Simulation summary

r2SCAN+rVV10+SOC run on O2 on Se's site in free-standing monolayer 1T-SnSe2 (remark: one charge is never the lowest in HSE06 (negative U); such values missed their lab check) finished: (+/0) level relative to the valence band maximum = -0.16 eV, (+/0) level's depth below the conduction band minimum = 1.23 eV, CTL (+1/0) w.r.t. vacuum = -6.45 eV
transition-state theory on rev-vdW-DF2//r2SCAN+rVV10 run on amorphous Al2O3 surface bearing 7.2 OH groups per nm², Mo(CO)6 adsorbed on a full inhibitor layer of CF3COOH (bound by CF3COOH + OH* → C2O2F3* + H2O; 3.6 per nm²), less one molecule per cell,, 1.11 nm² supercell, gas pressure 10 Pa (remark: not checked against measurements; one patch of a glass that a learned potential made; the slab has a lower form; with estimated vibrations) finished: lg θ_eq for molecular adsorption at 250 °C, with no reactions considered = -5.5